Simulation summary

* Sn2SSe, 2D slab: SevenNet-0 (machine-learned potential) average in-plane Young's modulus of the sheet 25.63 N/m
* monoclinic SnCSi2O8 [C2], biaxial ε∥ = -0.75%, (001) plane: SCAN electron band mass 0.66 m_0
* monoclinic SnCuAu2 [C2/m], at p = 0.5 GPa: DFT-PBEsol ρ_calc 13.71 g cm⁻³, mean nearest-neighbor separation 2.759 angstrom
* monoclinic GeSi2O6 [C2]: HSE06@PBE computed E_gap 6.7 eV